Calculated properties

r2SCAN+SOC gives SrLaAuO₃ (Cmcm, #63) a valence spin splitting of 0.00 meV, a valence spin splitting coefficient α of 0.00 eV Å, a conduction spin splitting of 0.00 meV and a conduction spin splitting coefficient α of 0.00 eV Å. r2SCAN+SOC gives C₃H₄Cl₂N₄O₄ (Cc, #9) a valence spin splitting of 0.00 meV and a conduction spin splitting of 0.00 meV.